Computed values

When a (001) surface slab of MgTe (about 12 Å thick) is calculated with HSE06@PBE, the VBM depth below vacuum is 5.43 eV.